{"formula": "Ca2Pd4GeSb", "sg": "Pmn21", "xc": "r2SCAN meta-GGA", "density [g/cm³]": 7.34, "energy above competing phases [meV/atom]": 12, "cohesive energy [eV/atom]": 4.18, "states at Fermi level [per eV per atom]": 0.29}
{"formula": "Zn2SiS4", "sg": "P-42m", "xc": "r2SCANh", "calculated band gap [eV]": 3.64}